First-principles data

## ordered InTe₀.₅Se₀.₅ (112̄0) (#166), slab thickness = 8.5 Å
HSE results
theoretical bandgap: 0.00 eV

## ScIn3Si4O14 (R-3m)
r²SCAN results
remark: doubtful: the cell and its end members may not have kept one structure
mixing energy relative to In₂Si₂O₇ and Sc₂Si₂O₇ in the Fd3̄m structure: 7.045 meV atom⁻¹

## AmCl3 (P63/m)
GAM results
remark: doubtful: it includes the strain energy of another functional's geometry
E_form: -1.66 eV per atom
expt.: formation enthalpy = -251.3 kcal/mol (298 K)

## Al₆Zn₂Rh (101̄0) (#189), slab thickness = 18.4 Å
mBEEF results
work function Φ: 4.60 eV

## BiCa₂As (110) (#123), slab thickness = 12.5 Å
GGA-PBEsol results
DOS within ~0.2 eV of EF: 0.501 states/eV per atom

## Pd₂NpGe₂ (100) (#139), slab thickness = 4.1 Å
LDA results
magnetic moment per atom: 0.83 μ_B/atom

## Sn₄Ge₃C (#8)
GGA-PBEsol results
remark: doubtful: the cell and its end members may not have kept one structure
mixing energy relative to SnGe and SnC in the C2/m structure: 123.4 meV atom⁻¹

## 4H-Ag (P63/mmc), Sn substituting for Ag (site 1 of 2), 1 in 36
HSE results
remark: doubtful
DOS within ~0.4 eV of EF: 0.226 states/eV per atom